First-principles data

Within vdW-DF-cx, GeO3Zn in Amm2 is found to have a formation energy per atom of -1.62 eV per atom.
Ag2BaGaS4 in I-42m was studied in MACE-MPA-0 (machine-learned potential), where its minimum optical phonon frequency ω_min at the Γ point (imaginary modes negative) equals 19.76 cm^-1.